First-principles data

Within hybrid DFT (HSE06), an O monovacancy next to 2 La substituted for 2 Hf near the interface of amorphous InGaZn4O7 capped with amorphous HfO2 (at a depth of 0.2 Å in amorphous HfO2 from interface 1) (remark: one site in one model; shallow levels aren't counted) is found to have a stable charge state at the a-InGaZn4O7 VBM of 2 e and a thermodynamically stable charge state for EF at the a-InGaZn4O7 CBM of 0.00 e. interstitial hydrogen near the interface between amorphous Al2O3 and the underlying amorphous InGaZn4O7 (4.4 Å from interface 2 in a-InGaZn4O7, bonded to 1 O for q = +1 and to 1 In + 1 Zn for q = -1) was studied in TASK (remark: one site in one model; shallow levels aren't counted; its depth differs with its charge), where its stable charge state at the a-InGaZn4O7 VBM equals 1 e and its thermodynamically stable charge state for EF at the a-InGaZn4O7 CBM equals -1 e.